Fe2Zn5 (space group #156); r2SCAN, with faces that a learned potential relaxed and DFT didn't; nanoparticle formation energy ΔE_f at a size of 5 nm, using slab models relaxed only with a machine-learned interatomic potential: 0.143 eV atom⁻¹
ScHfRu2 (space group Fm-3m); r2SCAN, with faces that a learned potential relaxed and DFT didn't; nanoparticle formation energy ΔE_f at a size of 5 nm, using slab models relaxed only with a machine-learned interatomic potential: -0.412 eV atom⁻¹
FeNi15Sb4 (space group #11); r2SCAN, with faces that a learned potential relaxed and DFT didn't; nanoparticle formation energy ΔE_f at a size of 5 nm, using slab models relaxed only with a machine-learned interatomic potential: 0.095 eV atom⁻¹
Hf5Ga4 (space group Pnma); r2SCAN, with faces that a learned potential relaxed and DFT didn't; nanoparticle formation energy ΔE_f at a size of 5 nm, using slab models relaxed only with a machine-learned interatomic potential: -0.226 eV atom⁻¹
Nb5Ni4P4 (space group #87), face: (0 0 1); r2SCAN, with faces that a learned potential relaxed and DFT didn't; nanoparticle formation energy ΔE_f at a size of 5 nm, using slab models relaxed only with a machine-learned interatomic potential: -0.665 eV atom⁻¹
MnPd2 (space group Pnma); r2SCAN, with faces that a learned potential relaxed and DFT didn't; nanoparticle formation energy ΔE_f at a size of 5 nm, using slab models relaxed only with a machine-learned interatomic potential: -0.244 eV atom⁻¹
cubic double perovskite Ba2MgOsO6; r2SCAN, with faces that a learned potential relaxed and DFT didn't; nanoparticle formation energy ΔE_f at a size of 5 nm, using slab models relaxed only with a machine-learned interatomic potential: -2.334 eV atom⁻¹
CaCu5-type YCo5; r2SCAN, with faces that a learned potential relaxed and DFT didn't; nanoparticle formation energy ΔE_f at a size of 5 nm, using slab models relaxed only with a machine-learned interatomic potential: 0.167 eV atom⁻¹
HfPtAl (space group P-62m); r2SCAN, with faces that a learned potential relaxed and DFT didn't; nanoparticle formation energy ΔE_f at a size of 5 nm, using slab models relaxed only with a machine-learned interatomic potential: -0.813 eV atom⁻¹
TlCu4Se3 (space group #123); r2SCAN+rVV10, with faces that a learned potential relaxed and DFT didn't; nanoparticle formation energy ΔE_f at a size of 5 nm, using slab models relaxed only with a machine-learned interatomic potential: -0.163 eV atom⁻¹
dicalcium magnesium disilicate (Ca2MgSi2O7) (space group #113); r2SCAN, with faces that a learned potential relaxed and DFT didn't; nanoparticle formation energy ΔE_f at a size of 5 nm, using slab models relaxed only with a machine-learned interatomic potential: -3.095 eV atom⁻¹
La2Zn5Sn (space group #63); r2SCAN+rVV10, with faces that a learned potential relaxed and DFT didn't; nanoparticle formation energy ΔE_f at a size of 5 nm, using slab models relaxed only with a machine-learned interatomic potential: -0.317 eV atom⁻¹
ZnZrNb2O8 (space group #3); r2SCAN, with faces that a learned potential relaxed and DFT didn't; nanoparticle formation energy ΔE_f at a size of 5 nm, using slab models relaxed only with a machine-learned interatomic potential: -2.786 eV atom⁻¹
Sc5Hf5Ge6 (space group #38); r2SCAN+rVV10, with faces that a learned potential relaxed and DFT didn't; nanoparticle formation energy ΔE_f at a size of 5 nm, using slab models relaxed only with a machine-learned interatomic potential: -0.553 eV atom⁻¹
SrNiZn (space group #12); r2SCAN, with faces that a learned potential relaxed and DFT didn't; nanoparticle formation energy ΔE_f at a size of 5 nm, using slab models relaxed only with a machine-learned interatomic potential: 0.000 eV atom⁻¹
chalcopyrite AGSe; r2SCAN+rVV10, with faces that a learned potential relaxed and DFT didn't; nanoparticle formation energy ΔE_f at a size of 5 nm, using slab models relaxed only with a machine-learned interatomic potential: -0.416 eV atom⁻¹